At the SG4 level, Sc2AlGa (Amm2) (remark: doubtful: the cell and its end members may not have kept one structure) shows an energy of mixing from ScGa and ScAl in the Cmcm structure of 5.639 meV/atom.